First-principles data

TASK predicts that an O vacancy with Mg in place of Hf beside it near the interface of monoclinic HfO2(001) on amorphous SiO2 (0.2 Å from interface 1 in m-HfO2) (remark: one site in one model; a metastable level in HSE06; a nearby site is lower; a lower state of another sort isn't counted; the same calculation in HSE06 missed its lab check) has a Fermi level above the monoclinic HfO2 VBM at which charge states +1 and 0 have equal formation energy of 0.56 eV and a Fermi level above the monoclinic HfO2 VBM at which charge states 0 and -1 have equal formation energy of 3.88 eV.